Calculated properties

Mg4TeSeS10 (P-1) | PET-OMat-S (machine-learned potential) (remark: doubtful: the cell and its end members may not have kept one structure) | alloy formation enthalpy from the C2/c parent compounds Mg2TeS5 and Mg2SeS5: 0.253 meV atom⁻¹